Calculated properties

Crystal, Symmetry, Case, Method, Remark, Conduction-band effective mass [mₑ], measured
Rb2SBr4, No. 139, -, rSCAN, -, 0.75, -
B4SbAsP2, No. 6, strained +3% in shear between [010] and [001], DFT-PBEsol, doubtful: the gap is so narrow that the bands may be inverted, 0.31, -
ScOBr, No. 12, -, r2SCAN+D3(BJ), -, 2.62, -
spinel ZnGa2O4, Fd-3m, "+1.6% uniaxial strain along [001], other dimensions held", DFT-PBEsol, -, 0.23, -
ordered Ge0.75Si0.25C, No. 187, uniaxially strained by +1% along [11-20], HLE16, -, 0.54, -
corundum-type In2O3, R-3c, -3% uniaxial strain along [1-100], DFT-PBEsol, -, 0.16, unstrained In2O3 (Ia-3): electron mass = 0.3 m_e (crystalline)
CuAl3As2Te2, P-4m2, -, DFT (LDA), -, 0.37, -
HgCN2, P21/c, at 2 GPa, r2SCAN+rVV10, doubtful, 1.34, -
SrZrSe3, No. 62, uniaxially strained by +1% along [001], DFT-r2SCAN, -, 0.60, -
C12H4I4Te2S4, No. 2, -, r2SCAN+D3(BJ)-ATM, -, 0.66, -
Al4B3P7, No. 44, same cell size and shape as Al4B3As7, SCAN, doubtful, 0.35, -
BiS2, No. 12, uniaxially strained by +1.6% along [001], r2SCAN+rVV10, -, 0.45, -